Computed values

We ran ωB97X-D3(BJ) on gaseous GaCl3(thf)⁺ (doublet, cation of: trichloro(tetrahydrofuran)gallium) and found that its widest Cl–Ga–O angle is 111 °.

We ran ωB97X-D3(BJ) on gaseous GaCl3(thf) (name: trichloro(tetrahydrofuran)gallium) and found that its widest Cl–Ga–O angle is 102 °.